a free-standing (011) film of 8 cation layers cut from monoclinic (P21/c) ZrO2, with 1 HF taken up on each face per 38 Å² cell | LDA on r2SCAN+rVV10 geometries (remark: not checked against measurements) | γ<sub>surf</sub> (mean of both faces, relative to the crystal and free HF at 0 K) 0.49 J/m² | formation energy relative to monoclinic P21/c bulk and gas-phase HF at 0 K 143.9 meV per cation | ΔE per adsorbed HF with respect to the clean film (negative when adsorption is favored) -2.848 eV
gaseous GaCl2(NSi2H6), name: dichloro(disilylamido)gallium | ωB97X-D3(BJ) | vibrational zero-point energy 1.648 eV
Al-site Ni in the Σ5 (310)/[001] symmetric tilt GB of NiAl with the CsCl structure, with 3.86 solute atoms per square nanometre | r2SCAN + Landauer transport (remark: this method missed its lab check on pure metals' clean boundaries; may not be converged) | increase in resistance-area product over the clean boundary 0.022 fΩ m² | RA product 0.597 fΩ m² | mean reflection coefficient for electrons 37.4 % | Landauer G/A 0.6265 ×10¹⁵ S/m²
bare Mo(110), reaction CHO2* → CHO* + O* at a full inhibitor layer of HCOOH (bound by HCOOH → CHO2* + ½ H2; 7.2 per nm²), 1.54 nm² cell | optB88-vdW//r2SCAN+rVV10 (remark: r2SCAN+rVV10 missed its lab check on layers' densities and losses; the products may lie far above their lowest places) | E<sub>rxn</sub>, adsorbed final state 1.57 eV
(6 -1 -5 -9)/(-2 5 -3 -11) asymmetric grain boundary (57°) in hcp Ru | r2SCAN (remark: not checked against measurements) | specific grain boundary energy 2.08 J/m²
a free-standing (110) film of 12 cation layers cut from cubic (Fm-3m) HfO2, bare, held to its symmetry | PBEsol on r2SCAN+rVV10 geometries (remark: not checked against measurements) | energy of the uncleaved crystal above the bulk monoclinic phase (space group P21/c) 203.4 meV per cation
amorphous oxide with a metal composition of In:Ga:Zn = 2:1:2, In atom (neighbours O at 2.13, 2.17, 2.18, 2.21, 2.21 and 2.24 Å; nearest metal Zn at 2.96 Å; 4.85 Å from the defect) at an O vacancy (charge +1; the missing O was bonded to 1 In and 3 Zn; nearest metals In at 2.2 Å, Zn at 2.2 Å, Zn at 2.3 Å, Zn at 2.5 Å and Zn at 3.7 Å) | LAK on r2SCAN geometries (remark: a learned potential made the glass; it may ionize in a larger cell; this form is never the stable one in HSE06) | s-orbital spin population in the atom's PAW sphere 0.004 electrons | p spin population ρ<sub>p</sub> inside the atom's PAW sphere 0.000 electrons | d spin density integrated over the atom's PAW sphere 0.000 electrons
(111) face of bare copper, ordered monolayer of the carboxylic acid C11H5F17O2 (R-COOH → RCOO* + ½ H2, R = 1H,1H,2H,2H-perfluorodecyl), packing density 3.64 molecules/nm², 2 per supercell | rev-vdW-DF2 (remark: not checked against measurements) | monolayer formation energy per molecule from the uncoated substrate and the vapor (negative values favorable) -1.23 eV | area-normalized reaction energy with respect to the uncoated substrate and the vapor (negative values favorable) -4.5 eV/nm² | work function of the bare surface 5.05 eV
Mg solute at the Cu(111)∥bcc-Ta(110) CSL interface, substituting on the most open Cu site, one solute atom per 0.78 nm², matched at 14:10 surface cells, rotated by 10.2°, Ta strained by 3.1% and -2.7% | r2SCAN (remark: not checked against measurements; an idealized interface, with no sites tried inside the Ta) | segregation energy from substitutional solution in bulk copper (negative when the solute is bound) 0.07 eV
amorphous Si3N4 with 4.3 NH2 and 4.3 NH per nm², surface Si atom (bonded to 3 N, and to O of the adsorbate; 2.2 Å below the adsorbate-free surface's top heavy atom) beside reacted MeCHO (inserted into a surface Si-N bond), coverage 0.86 per nm² | r2SCAN ΔSCF on r2SCAN+rVV10 geometries (remark: its lab check passed, but had no case like this; one small patch, and a learned potential made the glass; the surface is metastable, as it has a lower form; other products may be lower) | binding energy E<sub>b</sub> of the silicon 2p3/2 level with respect to the vacuum level of the surface without adsorbates (calibrated to one measured line) 105.23 eV | Si 2p3/2 chemical shift referenced to the substrate's own Si 2p3/2 line 0.00 eV | Si 2p3/2 XPS shift due to initial-state effects, measured from the substrate's own peak -0.18 eV | Si 2p3/2 final-state shift vs. the substrate line 0.18 eV
low-cristobalite SiO<sub>2</sub>(101) (single-silanol coverage: 4.9 nm⁻²), band of the rock of CH2 bonded to two C (mixed with the rock of CH3 bonded to C; one mode per cell) at the reacting site after the step O-H* + Ru(EtCp)(dmpd) → O-Ru(EtCp)* + Hdmpd (dmpd = 2,4-dimethylpentadienyl), 1.6 nm² supercell | PBEsol (remark: such values missed their lab check in r2SCAN+rVV10; the product may have lower forms) | vibrational frequency in the harmonic approximation 757 cm^-1
amorphous In-Zn mixed oxide with a molar In-to-Zn ratio of 5:1, O atom (bonded to 4 In; 3.30 Å from the defect) at interstitial H (charge -1; as a hydroxyl; nearest metals In at 2.7 Å, In at 2.8 Å, In at 2.8 Å, In at 2.8 Å and In at 2.9 Å) | r2SCAN (remark: such values missed their lab check; a learned potential made the glass; metals trap two of the electrons, and in HSE06 such forms are almost never as stable as charge +1; includes a lasting rearrangement of the glass) | ¹⁷O quadrupolar coupling constant C_Q 2.96 MHz | electric-field-gradient (EFG) asymmetry η 0.81
(Mg, Ti)-codoped w-GaN with Mg on 8.33% and Ti on 8.33% of cation sites, (0001) film, -2% epitaxial strain, one Ga<sub>40</sub>Mg<sub>4</sub>Ti<sub>4</sub>N<sub>48</sub> SQS supercell | PBEsol (remark: not checked against measurements) | lattice parameter a 3.145 Å | unit-cell dimension along the c axis 5.247 Å
(2×2)-O_fcc/Ir(111) at θ_O = 0.25, surface Ir atom (bonded to 9 Ir, and to Cl of the adsorbate; 1.2 Å below the adsorbate-free surface's top heavy atom; one of 2 alike) beside intact adsorbed TiCl4, coverage 0.98 × 10¹⁴ cm⁻² | r2SCAN on r2SCAN+rVV10 geometries | ground-state q<sub>Bader</sub>(Ir) 0.09 e | net Bader charge of the core-ionized iridium atom, core-hole charge included -0.07 e
Si (Fd-3m), ordered alloy with C on 1 of 16 Si sites, neutral Si15C cell of symmetry F-43m, in shear on (111) along [11-2], other stresses relaxed | r2SCAN (remark: on a k-mesh that may miss the band edges) | computed HOMO–LUMO gap under 0% shear strain (zero if the impurity introduces free carriers) 0.00 eV | computed HOMO–LUMO gap under 1.4% shear strain (zero if the impurity introduces free carriers) 0.06 eV | computed HOMO–LUMO gap under 3.5% shear strain (zero if the impurity introduces free carriers) 0.07 eV | computed HOMO–LUMO gap under 7% shear strain (zero if the impurity introduces free carriers) 0.00 eV | computed HOMO–LUMO gap under 10.5% shear strain (zero if the impurity introduces free carriers) 0.00 eV | computed HOMO–LUMO gap under 14% shear strain (zero if the impurity introduces free carriers) 0.00 eV
Mg atom at the Cu/Ta<sub>2</sub>N coincidence interface with Cu(111) parallel to Ta-terminated trigonal Ta<sub>2</sub>N(0001), solute at an Cu site, 3.3 Å from the interface plane, 0.72 nm² of interface per solute atom, matching 13:9 surface unit cells, rotated 13.9°, Ta<sub>2</sub>N at -1.2% and -1.2% strain | r2SCAN (remark: not checked against measurements; an idealized interface, with no sites tried inside the Ta2N) | segregation energy from substitutional solution in bulk copper (negative when the solute is bound) 0.11 eV
wurtzite AlN with Mg on 8.33% of the cation sites and O on 8.33% of the anion sites, fully relaxed, single Al<sub>44</sub>Mg<sub>4</sub>N<sub>44</sub>O<sub>4</sub> SQS | LDA (remark: the same calculation in r2SCAN+rVV10 missed its lab check) | kt² 9.6 %
amorphous InGaZnO<sub>4</sub> generated with a cooling rate of 270 K/ps, Zn atom (bonded to 4 O; 3.37 Å from the defect) at interstitial H (charge +1; as a hydroxyl; nearest metals Zn at 2.4 Å, Zn at 2.6 Å, In at 2.7 Å, Ga at 3.0 Å and In at 3.0 Å) | LAK on r2SCAN geometries (remark: such values missed their lab check; a learned potential made the glass; includes a lasting rearrangement of the glass) | zinc-67 quadrupolar coupling C_Q 25.7 MHz
C + P system (two neutral atoms in free space), lowest-energy spin-unrestricted solution found | scalar-relativistic ωB97M-V (remark: unlike r2SCAN's) | net number of unpaired electrons at 0.1 Å 1
Si₂Ge≡Si• defect at a HfO<sub>2</sub>/SiO<sub>2</sub> dielectric on Si<sub>0.75</sub>Ge<sub>0.25</sub>(001) pseudomorphic to Si, 0.4 Å into the Si0.75Ge0.25 from interface 1, the upper (001) face of Si0.75Ge0.25 against SiO2, total charge 0, reaction: Si• + H2O → Si-OH + H | HSE06 + transition-state theory with a kT/h prefactor (remark: one path at one site in one model; the released atom ends up bonded, not free; the start differs between HSE06 and r2SCAN; not checked against measurements) | base-10 logarithm of the zero-point-corrected forward rate in s⁻¹ at 125 °C 2.4 | base-10 logarithm of the zero-point-corrected forward rate in s⁻¹ at 400 °C 6.9
dissociative electron attachment to gas-phase NOI yielding O⁻ and NI | r2SCAN-D4//ωB97X-D3(BJ) (remark: not checked against measurements) | thermodynamic threshold energy at 0 K 4.09 eV
WAl4 (Cm) | rev-vdW-DF2 | nearest-neighbour Al-Al distance 2.635 Å | shortest aluminum-tungsten distance 2.546 Å | nearest-neighbour W-W distance 3.345 Å
step RuCl<sub>2</sub>* + H* → RuCl* + HCl* on the Ru/Si-terminated (110) facet of RuSi in the CsCl structure | harmonic transition-state theory on rev-vdW-DF2 (remark: this method missed its lab check on barriers) | log10 of the forward rate constant in s⁻¹ at 200 °C, per site at unit coverages -2.5 | log10 of the forward rate constant in s⁻¹ at 300 °C, per site at unit coverages 0.3 | log10 of the forward rate constant in s⁻¹ at 400 °C, per site at unit coverages 2.2 | log10(k<sub>rev</sub>/s⁻¹) at 300 °C, per site at unit coverages 10.2
Ne + Os system (two neutral atoms in free space), lowest-energy electronic state found | scalar-relativistic r2SCAN | energy of the highest occupied orbital at an internuclear distance of 1.2 Å -4.30 eV | energy of the highest occupied orbital at an internuclear distance of 1.3 Å -4.00 eV | energy of the highest occupied orbital at an internuclear distance of 1.4 Å -3.84 eV | energy of the highest occupied orbital at an internuclear distance of 1.5 Å -3.93 eV | energy of the highest occupied orbital at an internuclear distance of 1.6 Å -4.23 eV | energy of the highest occupied orbital at an internuclear distance of 1.8 Å -4.71 eV
sigma-3 [1-10] tilt boundary joining the (55-1) plane of one bcc W grain to the (117) plane of the other | PBEsol + Landauer transport (remark: the same calculation in r2SCAN missed its lab check) | RA product 1.44 fΩ m² | mean electron reflection probability for incidence from the (55-1) grain 55.5 % | mean electron reflection probability for incidence from the (117) grain 58.7 % | Landauer G/A 0.3968 ×10¹⁵ S/m²
CH2CHI adsorbed on Pt(111) | RPBE//rev-vdW-DF2 (remark: the same calculation in rev-vdW-DF2 missed its lab check on binding energies) | harmonic Gibbs free energy of adsorption at 10 Pa and 200 °C 0.51 eV | harmonic Gibbs free energy of adsorption at 10 Pa and 300 °C 0.79 eV | harmonic Gibbs free energy of adsorption at 10 Pa and 400 °C 1.07 eV
Pt<sub>2</sub>Al<sub>3</sub> (#164), grain-boundary-free, perfectly rough surfaces (p = 0), orientationally averaged | RPBE + a Boltzmann size-effect model (remark: not checked against measurements; its bulk resistivity comes from a calculation that missed its lab check) | film resistivity ρ at t = 5 nm, T = 295 K 24.1 micro-ohm cm | film resistivity ρ at t = 10 nm, T = 295 K 16.4 micro-ohm cm | film resistivity ρ at t = 20 nm, T = 295 K 12.1 micro-ohm cm | film resistivity ρ at t = 50 nm, T = 295 K 9.19 micro-ohm cm
amorphous oxide with a metal composition of In:Ga:Zn = 5:1:6, defectless | r2SCAN ΔSCF (remark: such values missed their lab check; a learned potential made the glass) | change in the mean binding-energy difference O 1s less In 3d (relative to crystalline In2O3, highest of 4 quenched samples) 0.01 eV | 1σ variation of the shift in mean ΔBE(O 1s − In 3d) across 4 quenched models 0.03 eV | change in the mean binding-energy difference O 1s less Zn 2p (relative to crystalline ZnO, mean over 4 quenched samples) -0.46 eV | change in the mean binding-energy difference O 1s less Zn 2p (relative to crystalline ZnO, lowest of 4 quenched samples) -0.50 eV | change in the mean binding-energy difference O 1s less Zn 2p (relative to crystalline ZnO, highest of 4 quenched samples) -0.36 eV | 1σ variation of the shift in mean ΔBE(O 1s − Zn 2p) across 4 quenched models 0.07 eV
MgO, B<sub>O</sub> | DD-RSH-CAM | luminescence band width at room temperature for capture of an electron by the defect with charge +4 0.86 eV
gaseous SiEt | PBE0-D3(BJ) | r(Si-C) between the central atom and the ligand 1.890 Å | IAO partial charge of the central Si atom 0.26 e | Bader charge of the central Si atom 0.72 e
amorphous oxide with a metal composition of In:Ga:Zn = 2:2:1, In atom (bonded to 5 O; 2.73 Å from the defect) at interstitial H (charge +1; as a hydroxyl; nearest metals Zn at 2.5 Å, Zn at 2.6 Å, Ga at 2.7 Å, In at 2.7 Å and In at 2.9 Å) | LAK on r2SCAN geometries (remark: such values missed their lab check, which had only other elements; a learned potential made the glass) | C_Q(¹¹⁵In) 216 MHz
gas-phase dissociative ionization e⁻ + SiHEt2 → SiEt2⁺ + H + 2 e⁻ | CCSD(T)//ωB97X-D3(BJ) (remark: not checked against measurements) | thermodynamic threshold energy at 0 K 10.42 eV